Calculated properties

Dilute-limit Ca incorporation in Sc2Hf3N4 (P-3m1) was studied in r²SCAN, where its calcium heat of solution equals 0.91 eV, its dissolution energy of calcium at saturation equals 0.91 eV and its relaxation volume of the Ca solute equals 3.8 Å³.
Within r2SCAN+rVV10, LiBiSn3Te5 (R3m) is found to have a formation energy from the elements of -0.4 eV per atom.